DFT results

formula & space group & theory & magnetization M [Bohr magnetons per atom] \\
\hline
SiC2 & P42/mmc & DFT-r2SCAN & 0.00 \\
Pd3USe4 & Pm-3n & DFT-r2SCAN & 0.32 \\